DFT results

α-cristobalite SiO2(101) with 4.9 single silanols per nm², Cl atom (bonded to Hf; accepting an H bond from O; Cl-Hf 2.37 Å; one of 2 alike) of intact adsorbed HfCl4, coverage 0.61 per nm² / r2SCAN on r2SCAN+rVV10 geometries / Bader charge on Cl in the ground state -0.63 e / Bader charge of Cl with the core hole (hole charge included) 0.08 e / Bader electron gain ΔN of the adsorbate in response to core ionization (overestimates the transferred charge) 0.11
Ru(0001) (clean surface), surface Ru atom (bonded to 9 Ru, and to C of the adsorbate; level with the adsorbate-free surface's top heavy atom; one of 3 alike) beside reacted SiMe3(OEt) (split into C4H11OSi (on Ru) and CH3 (on Ru)), coverage 0.99 per nm² / r2SCAN ΔSCF on r2SCAN+rVV10 geometries (remark: its lab check passed, but had no case like this; other products may be lower) / Ru 3d5/2 binding energy (referenced to the Fermi level, calibrated to one measured line) 279.73 eV / EB(Ru 3d5/2) − EB(substrate Ru 3d5/2) -0.27 eV / Ru 3d5/2 CLS in the initial-state approximation, relative to the substrate peak -0.22 eV / final-state contribution to the Ru 3d5/2 core-level shift relative to the substrate peak -0.05 eV
glassy InGaZnO4, O atom (bonded to 1 In and 2 Zn; 3.77 Å from the defect) at an O vacancy holding two H (charge +2; as one H on metal and a hydroxyl; the missing O was bonded to 3 In; nearest metals In at 2.0 Å, In at 2.1 Å, In at 2.3 Å, Zn at 3.1 Å and In at 3.2 Å) / r²SCAN (remark: not checked against measurements; a learned potential made the glass; without the cell's charged background, about 0.2 eV higher per unit of positive charge; with the core hole its sign may differ) / initial-state contribution to the O 1s binding energy shift from the average over O atoms in the defect-free film -0.32 eV / initial-state contribution to the O 1s binding energy shift, referenced to the same atom with no defect present 0.20 eV
NH2N* → NH2* + N* on Mo(321) / r2SCAN+rVV10//rev-vdW-DF2 (remark: not checked against measurements) / reaction energy relative to isolated adsorbed species, without coadsorbate interactions -2.53 eV
a shorted capacitor of polar (Pca21) Hf0.5Zr0.5O2 (111) between Ru(0001) electrodes, 6 cation planes thick, ordered alloy, hcp Ru strained to fit the film, abrupt single-domain model, polarization counted from cubic fluorite, with Y in place of all the outermost cations and 1/2 O removed for each outermost cation at its top interface, polarized toward the top interface, at the interface that the polarization points away from / r2SCAN+rVV10 (remark: not checked against measurements) / number of contacts from film Hf to electrode Ru, normalized by interface area 15.5 per nm² / shortest Hf(film)–Ru(electrode) distance 3.00 Å / average Hf(film)–Ru(electrode) bond length 3.43 Å
molybdenum phosphide (MoP) [P-6m2, No. 187], freestanding [2-1-10]-oriented nanowire, 0.95 nm in diameter,, 16 atoms per repeat, as Mo8P8, 300 K, current along the wire / r²SCAN (remark: not checked against measurements; magnetic here, unlike the bulk, perhaps spuriously) / conductance in the ballistic limit (Fermi energy shifted by -0.2 eV) 5.80 G₀ / conductance in the ballistic limit (Fermi energy shifted by -0.1 eV) 5.18 G₀ / conductance in the ballistic limit (Fermi energy shifted by +0.1 eV) 4.47 G₀ / conductance in the ballistic limit (Fermi energy shifted by +0.2 eV) 5.24 G₀
amorphous HfO2 with 6.7 OH per nm², reaction O-H* + Hf(MeCp)2Me(OMe) → O-Hf(MeCp)2Me* + MeOH (Hf(MeCp)2Me(OMe) = methoxo(methyl)bis(methylcyclopentadienyl)hafnium) at a full inhibitor layer of acetylacetone (enol) (bound by Hacac + OH* → C5H7O2* + H2O; 3.3 per nm²), less one molecule per cell,, 1.19 nm² cell / rev-vdW-DF2//r2SCAN+rVV10 (remark: not checked against measurements; a surface atom is drawn up, over an unknown barrier; one patch of a glass that a learned potential made) / reaction energy between isolated reactants and isolated products 0.76 eV
Cu_Al substitutional defect at the coincidence interface between Al3Sc(111) and O-terminated SiO2(0001) (α-quartz), one solute atom per 0.87 nm², matched at 3:4 surface cells, rotated by 30°, SiO2 strained by 1.7% and 1.7% / r²SCAN (remark: not checked against measurements; an idealized interface, with no sites tried inside the SiO2; the partner has distorted; a lower structure may exist; the conductor would break within itself first; the fracture surfaces are metastable; the bare oxygen-rich face may have a lower form) / E_seg^FS, substitutional solute from bulk Al3Sc to the Al3Sc fracture surface (negative = bound) 0.07 eV
cubic diamond (carbon), Cl interstitial (Cl_{i}), charge +1, no free-carrier scattering, 1e20 defects/cm³ / PBEsol (partly with r2SCAN force constants) + T-matrix and Boltzmann transport (remark: the same calculation in r2SCAN missed its lab check on dopants that give free carriers; from a small supercell, whose images affect the defect strongly) / average inverse phonon lifetime due to defects at 4 THz 3.3 ns⁻¹ / average inverse phonon lifetime due to defects at 6 THz 330 ns⁻¹ / average inverse phonon lifetime due to defects at 8 THz 39 ns⁻¹ / average inverse phonon lifetime due to defects at 12 THz 200 ns⁻¹ / average inverse phonon lifetime due to defects at 16 THz 150 ns⁻¹ / average inverse phonon lifetime due to defects at 24 THz 160 ns⁻¹
monoclinic zirconia [P21/c, No. 14], S atom occupying an O lattice site (S_{O}), on the O site with 3 Zr neighbours at a mean 2.09 Å, net spin 0 μB at charge +6 and 1 μB at charge +5, in a metastable form at charge +5 / HISS (remark: it has rearranged away from the named sites; one charge is never the lowest (negative U); an unsure charge correction; from an extrapolated curve; such barriers missed their lab check, and real ones can be far lower) / ΔEb for electron capture, q = +6 (classical, from potential energy curves along the configuration coordinate) 0.14 eV
β-silicon nitride, O–Ge defect pair (O_{i}–Ge_{Si}), charge -1, spin 1/2, about C1 symmetry, nucleus: N with 3 Si at 1.73 to 1.75 Å, 4.88 Å from the atom with the most spin / PBEsol on HSE06 geometries (remark: this charge is never the stable one) / isotropic ¹⁴N hfcc 1.35 MHz / axial part b of the ¹⁴N hyperfine interaction (A∥ = a_iso + 2b) 0.71 MHz / ¹⁴N nuclear quadrupole coupling constant -2.29 MHz / local spin population from Voronoi analysis 0.013 electrons
splitting of surface-bound AlH(CH3)2 into surface-bound Al(CH3)2 and H on the Al/Sc-terminated (111) face of Al3Sc already carrying 16.4 adsorbed aluminum atoms per square nanometer, 1.16 nm² cell / harmonic transition-state theory on optB88-vdW//rev-vdW-DF2 (remark: the same calculation in rev-vdW-DF2 missed its lab check on clean surfaces' barriers; the barrier may be too high, as the path starts above the reactants' lowest state; counts from the reactant's rearranged layer) / log10 γ at 300 °C, γ = reaction probability per gas-surface collision 0.0